Q: What does ωB97X-D3(BJ) give for the transition state of the gas-phase ligand exchange MoO2I2 + SiH3N(CH3)2 → MoO2(N(CH3)2)I + SiH3I (singlet-state reaction)?
A: The r_Si–I (forming bond) is 2.48 Å and the Si–I Mayer bond order (forming bond) is 0.94.

Task: estimate the ωB97X-D3(BJ) result for the protonolysis reaction SiH2I2(g) + HCl(g) → SiH2ClI(g) + HI(g).
Answer: Si–I bond distance (reacting bond, first reactant) 2.41 Å, Mayer bond order of the reacting Si-I bond in the first reactant 1.18, Hirshfeld stockholder charge of the first reactant's silicon atom 0.24 e, length of the hydrogen–chlorine bond that reacts in the second reactant 1.28 Å and Mayer bond index for the H-Cl bond that reacts in the second reactant 0.99

Task: estimate the ωB97X-D3(BJ) result for gaseous SiI(OMe)⁺ (doublet, cation of: iodo(methoxo)silicon).
Answer: Si–I distance 2.348 Å, Si–O distance 1.559 Å and I–Si–O angle 119 degrees

Q: What does ωB97X-D3(BJ) give for the transition state of the gas-phase ligand exchange NbI5 + SiH3N(CH3)2 → Nb(N(CH3)2)I4 + SiH3I (singlet path)?
A: The r_Si–I (forming bond) is 2.57 Å and the Si–I Mayer bond order (forming bond) is 0.80.

Task: estimate the ωB97X-D3(BJ) result for the saddle point for the gas-phase HfI4 + Si2H6 → Hf(SiH3)I3 + SiH3I silylation reaction (singlet-state reaction).
Answer: r_Si–I (forming bond) 2.53 Å and Si–I Mayer bond order (forming bond) 0.87

Q: What does ωB97X-D3(BJ) give for the reactant complex of the gas-phase ligand exchange NbI5 + SiH3N(CH3)2 → Nb(N(CH3)2)I4 + SiH3I (singlet)?
A: The Si-I bond distance (bond that forms during the reaction) is 3.42 Å and the MBO of the Si–I bond that forms in the reaction is 0.08.

Q: What does ωB97X-D3(BJ) give for the transition state of the gas-phase ligand exchange TiI4 + SiH2Cl2 → TiHI3 + SiHCl2I (singlet path)?
A: The r_Si–I (forming bond) is 2.65 Å and the Si–I Mayer bond order (forming bond) is 0.68.

Q: What does ωB97X-D3(BJ) give for gaseous SiI(NMe2) (name: (dimethylamido)iodosilicon)?
A: The Si–I distance is 2.487 Å, the Si–N distance is 1.704 Å and the I–Si–N angle is 103 degrees.

Q: What does ωB97X-D3(BJ) give for gaseous SiI⁺ (singlet, cation of: iodosilylidyne radical)?
A: The Si–I distance is 2.291 Å.

Q: What does ωB97X-D3(BJ) give for the transition state of the gas-phase ligand exchange SiH2I2 + SiH2Cl2 → SiH2ClI + SiH2ClI (singlet-state reaction)?
A: The interatomic distance R(Si-I) of the cleaving bond is 2.51 Å, the Mayer bond order of the breaking Si–I bond is 0.86, the interatomic distance R(Si-Cl) of the cleaving bond is 2.47 Å, the Mayer bond order of the breaking Si–Cl bond is 0.53, the r_Si–Cl (forming bond) is 2.49 Å and the Si–Cl Mayer bond order (forming bond) is 0.53.

Task: estimate the ωB97X-D3(BJ) result for the TS of the protolysis SiH2I2(g) + HCl(g) → SiH2ClI(g) + HI(g) (singlet-state reaction).
Answer: interatomic distance R(Si-I) of the cleaving bond 2.70 Å, Mayer bond order of the breaking Si–I bond 0.77, interatomic distance R(H-Cl) of the cleaving bond 1.35 Å, Mayer bond order of the breaking H–Cl bond 0.78, r_Si–Cl (forming bond) 2.36 Å and Si–Cl Mayer bond order (forming bond) 0.62

Q: What does ωB97X-D3(BJ) give for the reactant complex of the gas-phase reaction HfI4 + Si(NH2)4 → Hf(NH2)I3 + SiI(NH2)3 (singlet; second reactant: a molecular model of an amino group; surface modeled: silicon nitride)?
A: The Si-I bond distance (bond that forms during the reaction) is 3.72 Å and the MBO of the Si–I bond that forms in the reaction is 0.03.

Task: estimate the ωB97X-D3(BJ) result for the homogeneous gas reaction SiH2I2 + SiCl2 → SiH2ISiCl2I (bond insertion).
Answer: Si–I bond distance (reacting bond, first reactant) 2.41 Å, Mayer bond order of the reacting Si-I bond in the first reactant 1.18 and Hirshfeld stockholder charge of the first reactant's silicon atom 0.24 e

Task: estimate the ωB97X-D3(BJ) result for the product complex of the vapor-phase ligand redistribution MoO2I2 + SiH(CH3)3 → MoH(O)2I + SiI(CH3)3 (2S+1 = 1).
Answer: Si-I bond distance (bond that forms during the reaction) 2.50 Å and MBO of the Si–I bond that forms in the reaction 0.91

Q: What does ωB97X-D3(BJ) give for the transition state of the gas-phase ligand exchange TiI4 + SiH3N(CH3)2 → Ti(N(CH3)2)I3 + SiH3I (singlet-state reaction)?
A: The r_Si–I (forming bond) is 2.61 Å and the Si–I Mayer bond order (forming bond) is 0.72.

Q: What does ωB97X-D3(BJ) give for the homogeneous gas-phase silylation step MoO2I2 + Si2H6 → MoO2(SiH3)I + SiH3I?
A: The distance between the newly bonded Si and I atoms in the second product is 2.42 Å, the Mayer bond order (MBO) of the newly formed Si–I bond in the second product is 1.14 and the Hirshfeld charge of the silicon atom in the second product is 0.28 e.

Task: estimate the ωB97X-D3(BJ) result for the gas-phase TS connecting the reactants HfI4 and SiH(OSiH3)3 with the products HfHI3 and SiI(OSiH3)3 (singlet path; second reactant: a molecular model of a hydride; surface modeled: silica) (remark: another of the model's groups binds in the highest saddle, which may lie too low).
Answer: r_Si–I (forming bond) 2.69 Å and Si–I Mayer bond order (forming bond) 0.65

Task: estimate the ωB97X-D3(BJ) result for the reactant complex of the gas-phase reaction HfI4 + SiH(NH2)3 → HfHI3 + SiI(NH2)3 (singlet; second reactant: a molecular model of a hydride on nitride; surface modeled: silicon nitride).
Answer: Si-I bond distance (bond that forms during the reaction) 3.58 Å and MBO of the Si–I bond that forms in the reaction 0.03